Formula & Space group & System & Functional & Result \\
\hline
C₂CrMo & P6₃/mmc, no. 194 & +1% biaxial strain in (0001), no Poisson relaxation & GGA-PBEsol & mean distance to the closest neighbouring atom 2.088 Å; shortest C–neighbor distance in the first coordination shell 2.052 Å; distance from C to its farthest first-shell neighbor 2.196 Å \\
ordered Sn₀.₂₅Si₀.₂₅Ge₀.₅ & R3m, no. 160 & +2.4% [0001] uniaxial strain & GGA-PBEsol & calculated band-gap energy 0.0 eV \\